Computed values

| formula | symmetry | system | functional | result |
|---|---|---|---|---|
| NaBH₄S₄ | Pc | start: r²SCAN | GW (G₀W₀@r2SCAN) | theoretical band gap 6.30 eV |
| Ga₂LiBrCl₆ | C2 | - | TASK | theoretical energy difference ΔE_g between the smallest direct and fundamental band gaps in TASK 0.14 eV |
| AcIBr₂ | P2₁/m | - | rev-vdW-DF2 | magnetic moment per atom 0.00 μB/atom |
| CoKIO₆ | P312 | - | r2SCAN+U | formation energy per atom -0.92 eV/atom |
| MnClF | Pmn2₁ | - | r2SCAN meta-GGA | maximum local magnetic moment 4.21 μB; magnetisation μ_0M 0.00 T; energy of the lowest non-ferromagnetic order relative to the ferromagnetic state -31 meV per magnetic atom |
| KCo3Ru4O12 | Im-3 | - | r2SCAN meta-GGA | mean atomic volume 10.2 Å³ per atom |
| Mn₅SbTe₈ | P3m1 | - | r2SCAN+rVV10 | calculated density 6.29 g/cm3; energy relative to the most stable decomposition products 26 meV per atom; atomisation energy per atom 3.27 eV/atom |
| CrRuO4 | I41md | - | r2SCAN meta-GGA | calculated density 5.92 g/cm3; atomisation energy per atom 5.21 eV/atom; total DOS at the Fermi energy 0.235 per eV per atom |